the reaction Hf(NH2)F3* → Hf(NH)F3* + H* on Hf/N-terminated HfN(100) by rev-vdW-DF2 (remark: the barrier may be too low, as DFT didn't follow the whole path) -> d(N–H) at the transition state for the bond being cleaved 1.36 angstrom, rigid-slab imaginary frequency at the first-order saddle point, given as a positive number 1349 cm⁻¹, Bader charge on the adsorbate in the transition state (net) -1.11 e, change in forward activation energy on including zero-point energy -0.16 eV